Calculated properties

| formula | symmetry | case | method | remark | result | experimental value |
|---|---|---|---|---|---|---|
| 3C-GaP(110) surface | - | 9.6 Å film | HSE06@PBE | - | electron affinity 4.17 eV | electron affinity 3.45 eV (single crystal, (110) face, cleaved surface, approximate preliminary value, photoemission) |
| Al3BP4 | P-43m | - | WC | doubtful: it includes the strain energy of another functional's geometry | energy of mixing from BP and AlP in the F-43m structure 159.4 meV/atom | - |